At the r2SCAN meta-GGA level, ZrIr$_2$Si$_2$ [No. 139] shows a net spin moment of 0.00 Bohr magnetons per atom.
At the r²SCAN+rVV10 level, LiLaSiS4 [Ama2] shows a mean atomic volume of 21.7 A^3/atom.